First-principles data

Within PBE, ordered Al$_{3}$Si$_{0.5}$Ge$_{0.5}$ [P$\bar{6}$m2, no. 187] (uniaxial strain ε = -1.5% along [1$\bar{1}$00]) is found to have an atomic volume of 16.6 Å3/atom.
LaBiFe$_{2}$O$_{6}$ [R32, no. 155] was studied in PBEsol, where its atomic volume equals 11.2 Å3/atom.